At the AM05 level, ScZrN in P-6m2 (biaxial ε_∥ = +1.5%, (11-20) plane) shows a V/N of 15.9 A^3/atom.

At the HSE06 level, Co2B in I4/mcm (biaxial ε_∥ = +0.8%, (001) plane) (remark: without LO-TO splitting) shows a maximum zone-center phonon frequency (no LO-TO splitting) of 694 cm^-1.

According to r2SCAN, La4Pt2Cu5Ag in Fmm2 has a D_calc of 8.733 g/cm³, a mean nearest-neighbour (NN) spacing of 2.687 Å, a cell length a of 7.794 Å, a b-axis length of 8.585 Å, a length of lattice vector c of 15.59 Å and an average distance between Cu and its 3 nearest neighbours of 2.497 Å.

According to r2SCAN, CdTi2Mo in P4/mmm (fixed MgTi2Mo cell) has a phonon contribution to the basal-plane electrical resistivity at 300 K of 54.54 μΩ-cm, an e-ph resistivity at 300 K (I ∥ c) of 51.78 μΩ-cm, an electron-phonon coupling strength λ of 0.972 and a conduction-electron mean free path at 300 K of 2.679 nm.

At the WC level, Co2Zn2Si in P-3m1 shows an E_form of -0.22 eV/atom.

According to PET-MAD-S 1.6 (machine-learned potential), ordered Cd0.75Zn0.25Te in P-4m2 has an E_form of -0.58 eV/atom.

According to rVV10, ordered ZrS1.25Se0.75 in Pm has a conduction-band effective mass of 0.69 m_e.

According to PBEsol, Zn6HfO8 in Fm-3m has a lowest zone-centre optic mode frequency (negative when imaginary) of 42.46 cm^-1 and a birefringence Δn (n_e − n_o) of 0.000.

At the HSE06 level, HfTi2GeO8 in C2/m shows a calculated minimum direct band gap of 3.411 eV.

According to PBEsol, GdCuO2 in P6_3/mmc (at p = 4.5 GPa) has a magnetization M of 1.75 Bohr magnetons per atom.

At the r2SCAN level, Rb2AuH in R-3m shows a calculated energy band gap of 2.53 eV.

At the HSE06 level, Sn2TiS3Se3 in P3m1 shows a calculated minimum direct band gap of 1.075 eV.

At the rVV10 level, Zr2SnPtS8 in P3m1 shows a conduction-band effective mass of 0.59 m_e.

At the r2SCAN level, ordered Zr0.25Ti0.75Si in Cm (+2% [100] uniaxial strain, lateral dimensions fixed) shows a lowest zone-centre optic mode frequency (negative when imaginary) of 162.8 cm^-1.

According to MACE-MPA-0 (machine-learned potential), RuRhGaGe in F-43m has a polycrystalline longitudinal sound velocity of 5.370 km/s, a polycrystalline transverse sound velocity of 2.457 km/s and an elastic-constant Debye temperature T_D of 342.7 K.

At the PBEsol level, PbS2 in I4/mcm shows a lowest zone-centre optic mode frequency (negative when imaginary) of -41.20 cm^-1.